Calculated properties

We ran r²SCAN+rVV10 on orthorhombic AuSO4 (Pbca) and found that its valence band DOS mass is 18 mₑ, its effective density of states for holes at T = 300 K is 2e+21 cm^-3 and its energy separation between the two highest valence bands is 0.00 eV.